DFT results

compound & symmetry & case & functional & remark & result \\
\hline
RuTi & Pm-3m & solute Fe atoms, Δμ_i ≤ 0 and vacancy E_f ≥ 0 as the only bounds on the rich limits, no limits from other compounds & optB86b-vdW on r²SCAN geometries & the same calculation in r2SCAN missed its lab check; this route is in doubt & equilibrium E_a for Ru-vacancy-assisted diffusion from the ground-state site, Ru-rich 7.07 eV; Ru-rich equilibrium activation enthalpy of diffusion via V_Ti, with its most stable site as the zero of energy 4.67 eV; Ti-rich equilibrium activation enthalpy of diffusion via V_Ru, with its most stable site as the zero of energy 5.16 eV; equilibrium E_a for Ti-vacancy-assisted diffusion from the ground-state site, Ti-rich 8.87 eV \\
RuAl & Pm-3m & solute Be atoms, Δμ_i ≤ 0 and vacancy E_f ≥ 0 as the only bounds on the rich limits, no limits from other compounds & DFT-r2SCAN & this method missed its lab check; this route is in doubt & equilibrium E_a for Ru-vacancy-assisted diffusion from the ground-state site, Ru-rich 4.55 eV; Ru-rich equilibrium activation enthalpy of diffusion via V_Al, with its most stable site as the zero of energy 5.49 eV; Al-rich equilibrium activation enthalpy of diffusion via V_Ru, with its most stable site as the zero of energy 2.45 eV; equilibrium E_a for Al-vacancy-assisted diffusion from the ground-state site, Al-rich 9.09 eV \\